{"formula": "melt-quenched amorphous InGaZnO4 (quench rate 3 K/ps)", "case": "Ga atom (bonded to 5 O at 1.89 to 1.99 Å), defect-free quenched configuration #4", "xc": "LAK on r2SCAN geometries", "remark": "such values missed their lab check; a learned potential made the glass", "⁷¹Ga quadrupole coupling C_Q (eQV_zz/h) [MHz]": 14.9}